Calculated properties

Formula & Symmetry & Case & Functional & Theoretical band gap E$_{g}$ [eV] \\
\hline
ScTi$_{2}$B$_{6}$ (scandium titanium boride) & P6/mmm & with the lattice vectors of ScV$_{2}$B$_{6}$ & WC & 0.00 \\